First-principles data

gaseous BMe2Ph⁺, doublet, cation of: dimethyl(phenyl)borane by ωB97X-D3(BJ) => distance between the central B atom and a coordinating C atom 1.566 Å, smallest C–B–C bond angle 118 °, largest ∠C–B–C 124 °
saddle point for gas-phase formation of CH3B(CH3)GeH2CH3 from B(CH3)3 and GeH2 by insertion, step 2 of 2 on the singlet surface by ωB97X-D3(BJ) => interatomic distance R(B-C) for the bond cleaved during the reaction 1.74 Å, Mayer bond order of the B–C bond broken in the reaction 0.82, B–Ge distance (bond formed in the reaction) 2.03 Å, MBO of the B–Ge bond that forms in the reaction 0.84, Ge–C distance (bond formed in the reaction) 2.28 Å, MBO of the Ge–C bond that forms in the reaction 0.41